Calculated properties

At the DFT (PBEsol) level, a neutral O-site vacancy (V_O) (site 2 of 3) in Cr3Mn3O8 (C2/m) (periodic cell with 28 atoms) (remark: not the ground state; doubtful: the moment doesn't fit the electron count, so bands are partly filled on this k-mesh) shows a net μ_spin per cell of 45.78 μB and a maximum local spin moment of 4.060 μB. According to MS-B86bl, a neutral Sn-site vacancy (V_Sn) in RuZnSn4 (I4/mcm) (pure-element reservoirs, 24-atom supercell) (remark: doubtful: it includes the strain energy of another functional's geometry) has a defect formation enthalpy ΔH_f of 1.05 eV.